Calculated properties

PbMgSSe (space group P3m1) was studied in LDA, where its mh* (harmonic average over directions) equals 0.270 m0.
AsFeS (space group P2_1/c) (biaxial ε∥ = -3%, (100) plane) was studied in r²SCAN (remark: doubtful), where its mh* (harmonic average over directions) equals 1.684 m0.
TlBiI4 (space group Cmmm) was studied in GGA-PBEsol, where its mh* (harmonic average over directions) equals 0.406 m0.
ordered Ba0.5Sr0.5Zr0.5Ti0.5O3 (space group Pmmm) was studied in LAK, where its mh* (harmonic average over directions) equals 1.419 m0.
BN4Sc3 (space group Pm) (pressurized to 9 GPa) was studied in RPBE, where its mh* (harmonic average over directions) equals 1.052 m0.
Mg2H2SiO5 (space group Imm2) was studied in TPSS, where its mh* (harmonic average over directions) equals 6.512 m0.
ordered Hf0.75Zr0.25S1.25Se0.75 (space group Cm) was studied in rev-vdW-DF2, where its mh* (harmonic average over directions) equals 0.283 m0.
Within LDA, Al3As2Sb (space group P3m1) is found to have a mh* (harmonic average over directions) of 0.235 m0.
Sn2CO6 (space group C222) was studied in GGA-PBEsol (remark: doubtful), where its mh* (harmonic average over directions) equals 4.808 m0.
O3Y2 (space group R-3c) (biaxial ε∥ = -0.8%, (11-20) plane) was studied in GGA-PBE (remark: doubtful), where its mh* (harmonic average over directions) equals 1.911 m0.
In experiments on unstrained Se (trigonal, P3121), the hole mass is 1.4 m_e (density-of-states). Se (space group P3121) (+1.5% biaxial strain in the (0001) plane, other dimensions held) was studied in SCAN, where its mh* (harmonic average over directions) equals 0.284 m0.
K2PtF6 (space group P-3m1) was studied in GGA-PBEsol (remark: doubtful), where its mh* (harmonic average over directions) equals 4.500 m0.